HISS gives Rh on Ga's site in β-Ga2O3 in C2/m (on the Ga site with 6 O neighbours at a mean 2.00 Å, net spin 1 μB at charge +1 and 0 μB at charge 0) (remark: such values missed their lab check) a relaxation energy (charge +1, from the geometry of charge 0) of 0.82 eV, a Huang Rhys factor (charge +1, from the geometry of charge 0) of 13, an effective phonon energy (charge +1, along the +1/0 configuration coordinate) of 55 meV, a relaxation energy (charge 0, from the geometry of charge +1) of 0.84 eV, a Huang Rhys factor (charge 0, from the geometry of charge +1) of 14 and an effective phonon energy (charge 0, along the +1/0 configuration coordinate) of 55 meV.

HSE gives the (Li_Zn–Sn_Ga) defect complex in ZnGaInO4 in P2/m, #10 (ordered cation arrangement, net magnetization 1 μB (q = +1), 0 μB (q = 0)) (remark: from an extrapolated curve; such values missed their lab check) a relaxation energy (charge +1, from the geometry of charge 0) of 0.91 eV and a Huang Rhys factor (charge +1, from the geometry of charge 0) of 28.

HSE gives B_Be in wurtzite BeO in P63mc, #186 (total magnetic moment 0 μB for q = -1 and 1 μB for q = -2) (remark: it has rearranged away from the named sites; one charge is never the lowest (negative U); such values missed their lab check) a relaxation energy (charge -1, from the geometry of charge -2) of 2.61 eV, a Huang Rhys factor (charge -1, from the geometry of charge -2) of 40, an effective phonon energy (charge -1, along the -1/-2 configuration coordinate) of 61 meV, an effective phonon energy (charge -2, along the -1/-2 configuration coordinate) of 53 meV and an emission width at 0 K (hole capture at charge -2) of 0.74 eV.

HSE predicts that the (Sn_Hf–Li_i) defect complex in monoclinic HfO2 in P21/c, #14 (total magnetic moment 0 μB for q = +1 and 1 μB for q = 0) (remark: one charge is never the lowest (negative U); from an extrapolated curve; such values missed their lab check) has a relaxation energy (charge 0, from the geometry of charge +1) of 1.22 eV and a Huang Rhys factor (charge 0, from the geometry of charge +1) of 27.

r²SCAN predicts that the (Bi_Si–Si_i) defect complex in diamond cubic Si (overall spin moment 0 μB when the defect charge is +1, 1 μB when it is 0, metastable arrangement when it is 0) (remark: such values missed their lab check) has a relaxation energy (charge +1, from the geometry of charge 0) of 0.12 eV, a Huang Rhys factor (charge +1, from the geometry of charge 0) of 11, an effective phonon energy (charge +1, along the +1/0 configuration coordinate) of 10 meV, an effective phonon energy (charge 0, along the +1/0 configuration coordinate) of 9 meV and an emission width at 0 K (hole capture at charge 0) of 0.08 eV.

r²SCAN predicts that Ag_Hf in ordered Hf0.5Zr0.5O2 in Pc, #7 (overall spin moment 2 μB when the defect charge is +1, 1 μB when it is 0, metastable arrangement when it is 0) (remark: the same atoms are lower as another defect; the spin is unsure; one charge would lose its carrier to a band; from an extrapolated curve; such values missed their lab check) has a relaxation energy (charge +1, from the geometry of charge 0) of 0.53 eV and a Huang Rhys factor (charge +1, from the geometry of charge 0) of 15.

HSE gives the (Ti_Al–H_i) defect complex in wurtzite AlN in P63mc, #186 (overall spin moment 0 μB when the defect charge is +2, 1 μB when it is +1, metastable arrangement when it is +2) (remark: one charge is never the lowest (negative U); the pair isn't bound at some charges; such values missed their lab check) a relaxation energy (charge +2, from the geometry of charge +1) of 0.90 eV, a Huang Rhys factor (charge +2, from the geometry of charge +1) of 12, an effective phonon energy (charge +2, along the +2/+1 configuration coordinate) of 66 meV, a relaxation energy (charge +1, from the geometry of charge +2) of 0.91 eV, a Huang Rhys factor (charge +1, from the geometry of charge +2) of 14 and an effective phonon energy (charge +1, along the +2/+1 configuration coordinate) of 61 meV.

HSE predicts that Cu_Sn in rutile SnO2 (total magnetic moment 3 μB for q = 0 and 2 μB for q = -1) (remark: the spin is unsure; from an extrapolated curve; such values missed their lab check) has a relaxation energy (charge 0, from the geometry of charge -1) of 0.89 eV and a Huang Rhys factor (charge 0, from the geometry of charge -1) of 25.

r²SCAN gives a substitutional vanadium impurity at the silicon site in 3C-SiC in F-43m, #216 (total magnetic moment 0 μB for q = +1 and 1 μB for q = 0) (remark: such values missed their lab check) a relaxation energy (charge +1, from the geometry of charge 0) of 0.31 eV, a Huang Rhys factor (charge +1, from the geometry of charge 0) of 3.5, an effective phonon energy (charge +1, along the +1/0 configuration coordinate) of 80 meV, a relaxation energy (charge 0, from the geometry of charge +1) of 0.31 eV, a Huang Rhys factor (charge 0, from the geometry of charge +1) of 3.6 and an effective phonon energy (charge 0, along the +1/0 configuration coordinate) of 80 meV.

r²SCAN gives the (Ge_Si–V_O) defect complex in α-quartz SiO2 in P3221, #154 (overall spin moment 1 μB when the defect charge is +1, 0 μB when it is 0, metastable arrangement when it is 0) (remark: one charge is never the lowest (negative U); such values missed their lab check) a relaxation energy (charge +1, from the geometry of charge 0) of 1.35 eV, a Huang Rhys factor (charge +1, from the geometry of charge 0) of 40, an effective phonon energy (charge +1, along the +1/0 configuration coordinate) of 28 meV, a relaxation energy (charge 0, from the geometry of charge +1) of 1.50 eV, a Huang Rhys factor (charge 0, from the geometry of charge +1) of 42 and an effective phonon energy (charge 0, along the +1/0 configuration coordinate) of 30 meV.

r²SCAN predicts that Cu on Zn's site in wurtzite ZnO in P63mc (net spin 2 μB at charge +1 and 1 μB at charge 0) (remark: from an extrapolated curve; such values missed their lab check) has a relaxation energy (charge +1, from the geometry of charge 0) of 0.36 eV and a Huang Rhys factor (charge +1, from the geometry of charge 0) of 8.8.

HISS predicts that As_O in α-Al2O3 in R-3c, #167 (total magnetic moment 1 μB for q = 0 and 0 μB for q = -1) (remark: such values missed their lab check) has a relaxation energy (charge 0, from the geometry of charge -1) of 1.22 eV, a Huang Rhys factor (charge 0, from the geometry of charge -1) of 17, an effective phonon energy (charge 0, along the 0/-1 configuration coordinate) of 63 meV, a relaxation energy (charge -1, from the geometry of charge 0) of 1.24 eV, a Huang Rhys factor (charge -1, from the geometry of charge 0) of 17 and an effective phonon energy (charge -1, along the 0/-1 configuration coordinate) of 64 meV.

HISS predicts that Zn_Ti in antiferrodistortive TiSrO3 (total magnetic moment 0 μB for q = 0 and 1 μB for q = -1) (remark: one charge is never the lowest (negative U); depends on the cell's size; may include a distortion of the host itself; from an extrapolated curve; such values missed their lab check) has a relaxation energy (charge 0, from the geometry of charge -1) of 4.26 eV and a relaxation energy (charge -1, from the geometry of charge 0) of 4.60 eV.

r²SCAN predicts that Zr_Sc in cubic Sc2O3 in Ia-3, #206 (scandium site having 6 oxygen neighbours, mean distance 2.12 Å, excess of spin-up over spin-down worth 1 μB at charge 0 and 0 μB at charge -1) (remark: one charge is never the lowest (negative U); such values missed their lab check) has a relaxation energy (charge 0, from the geometry of charge -1) of 0.93 eV, a Huang Rhys factor (charge 0, from the geometry of charge -1) of 20, an effective phonon energy (charge 0, along the 0/-1 configuration coordinate) of 38 meV, an effective phonon energy (charge -1, along the 0/-1 configuration coordinate) of 37 meV and an emission width at 0 K (hole capture at charge -1) of 0.54 eV.

DD-r2SCAN gives a vanadium substitutional in cubic diamond (C) (total magnetic moment 0 μB for q = +1 and 1 μB for q = 0) (remark: such values missed their lab check) a relaxation energy (charge +1, from the geometry of charge 0) of 0.31 eV, a Huang Rhys factor (charge +1, from the geometry of charge 0) of 6.8, an effective phonon energy (charge +1, along the +1/0 configuration coordinate) of 45 meV, a relaxation energy (charge 0, from the geometry of charge +1) of 0.80 eV, a Huang Rhys factor (charge 0, from the geometry of charge +1) of 24 and an effective phonon energy (charge 0, along the +1/0 configuration coordinate) of 34 meV.

HISS predicts that the (Ge_Ga–Li_Ga) defect complex in wurtzite GaN (total magnetic moment 1 μB for q = 0 and 0 μB for q = -1) (remark: such values missed their lab check) has a relaxation energy (charge 0, from the geometry of charge -1) of 0.84 eV, a Huang Rhys factor (charge 0, from the geometry of charge -1) of 20, an effective phonon energy (charge 0, along the 0/-1 configuration coordinate) of 39 meV, a relaxation energy (charge -1, from the geometry of charge 0) of 0.93 eV, a Huang Rhys factor (charge -1, from the geometry of charge 0) of 19 and an effective phonon energy (charge -1, along the 0/-1 configuration coordinate) of 45 meV.